Pd₃As (space group P1), As-site Si (Si(As)), 1 in 8
functional: DFT (r2SCAN)
energy of substitution: -0.88 eV

Hf3Ta2S2Se8 (space group Cm), neutral Ta vacancy (next to 1 S and 5 Se), 30-atom cell, from the pure elements
functional: r2SCAN+D3(BJ)
formation energy E_f: 3.53 eV

CaO2 (space group Pna21), (100) surface, 3.5 Å film
functional: PBEsol+D3(BJ)
valence band maximum below the vacuum level: 4.83 eV

TiSiO₄ (titanium orthosilicate) (space group P6₃mc)
functional: DFT-PBEsol
remark: doubtful
directionally averaged hole effective mass (harmonic mean): 1.775 m_0

FeZn2 (space group Cmcm), (001) surface, 12.6 Å film
functional: hybrid DFT (HSE06)
vacuum work function: 4.61 eV

K2PdH6 (space group Fm-3m)
functional: DD-PBE0
theoretical band-gap energy: 6.01 eV

Ag2CuSn (space group Pm), Au substituting for Cu (next to 6 Ag, 2 Cu and 4 Sn), 25% Au
functional: DFT (r2SCAN)
remark: doubtful
D(E) averaged from about 0.4 eV below to about 0.4 eV above EF: 0.245 states/eV per atom

CsKCl₂F₂ (space group I4mm), Cs-site Rb (Rb(Cs)), 1 in 5
functional: hybrid DFT (HSE06)
unit-cell edge length a: 4.025 angstrom
unit cell dimension c: 19.49 angstrom
average of the 5 shortest interatomic distances from the doping site: 2.806 angstrom
lattice volume change on a per-atom basis: -1.894 %

TiBi₂(010) surface (space group Fddd), 7.6 Å film
functional: DFT-PBEsol
vacuum work function: 4.06 eV

Y₃PtGa₃Sn₂(101̄0) surface (space group P6̄2m), 12.5 Å film
functional: optB88-vdW
vacuum work function: 3.54 eV

MgSc₃Pd₁₂ (space group P4/mmm), neutral Sc vacancy (V(Sc)) (site 2 of 2), 32-atom cell
functional: DFT (r2SCAN)
D(E) averaged from about 0.4 eV below to about 0.4 eV above EF: 0.764 states/eV per atom

Ta₅Nb₄Pd (space group P4/mmm)
functional: optPBE-vdW
D(E) averaged from about 0.2 eV below to about 0.2 eV above EF: 1.084 states/eV per atom